First-principles data

compound; symmetry; method; maximum ρλ over the transport axes [×10⁻¹⁶ Ω m²]
Cu2PdGeSe4; I-42m; r²SCAN; 27.2
yttrium rhodium sulfide (Y4RhS3); Cmmm; r²SCAN; 27.5
intermetallic W7Mo4Cr; P1; r²SCAN; 13.2
intermetallic Mg6IrZn12; R-3; r²SCAN; 18.8
intermetallic TbPtIn; P-62m; r²SCAN; 23.8
intermetallic Sc2RhPtGa4; Amm2; r²SCAN; 16.9
intermetallic ScPtCu; Cmcm; r²SCAN; 27.9
HfZrCo2Ir2Zn2; P-4m2; r²SCAN; 43.3
intermetallic Au4In3Sn3; P3m1; r²SCAN; 25.7
ScMn2Al4; I4/mmm; r²SCAN; 20.0
ScTiRh2; P4/mmm; r²SCAN; 12.3
strontium gallium germanide (Sr2Ga3Ge); Pmm2; r²SCAN; 35.8